## N₂O* → N₂* + O* on Mo(110) already carrying 8.9 × 10¹⁴ Cl adatoms/cm², in-plane cell area 1.12 nm²
harmonic transition-state theory on r2SCAN+rVV10//rev-vdW-DF2 results
remark: the same calculation in rev-vdW-DF2 missed its lab check on clean surfaces' barriers; the layer rearranges into a higher form than its reference, and a lower one may exist; an adsorbed state may be short-lived; the barrier may be far too high, as the path may not begin at the reactant's lowest pose
log10(k_f/s⁻¹) at 200 °C: 8.3
log10(k_f/s⁻¹) at 300 °C: 9.1
log10(k_f/s⁻¹) at 400 °C: 9.7

## RhCl* → Rh* + Cl* on Rh(100)
harmonic transition-state theory on optB88-vdW//rev-vdW-DF2 results
remark: the same calculation in rev-vdW-DF2 missed its lab check on barriers
log10(k_f/s⁻¹) at 200 °C: 10.5
log10(k_f/s⁻¹) at 300 °C: 10.8
log10(k_f/s⁻¹) at 400 °C: 11.0
base-10 logarithm of the per-site reverse rate constant in s⁻¹ at 300 °C and unit coverages: 9.4

## HCOOH(ad) → CHOH(ad) + O(ad) on Cp/Ru(10-15) (Cp precoverage 1.8 × 10¹⁴ cm⁻²), in-plane cell area 1.69 nm²
harmonic transition-state theory on optB88-vdW//rev-vdW-DF2 results
remark: the same calculation in rev-vdW-DF2 missed its lab check on clean surfaces' barriers
log10(k_f/s⁻¹) at 200 °C: 4.6
log10(k_f/s⁻¹) at 300 °C: 6.0
log10(k_f/s⁻¹) at 400 °C: 7.0
base-10 logarithm of the per-site reverse rate constant in s⁻¹ at 300 °C and unit coverages: -2.0

## (CH₃)₂NNH₂* → CH₃N(CH₂)NH₂* + H* on Ir(111) precovered with 2.9 PF₃/nm², in-plane cell area 1.03 nm²
harmonic transition-state theory on rev-vdW-DF2 results
remark: this method missed its lab check on clean surfaces' barriers; may be too fast, as any rise to the separated fragments isn't counted
log10(k_f/s⁻¹) at 200 °C: 4.2
log10(k_f/s⁻¹) at 300 °C: 5.7
log10(k_f/s⁻¹) at 400 °C: 6.8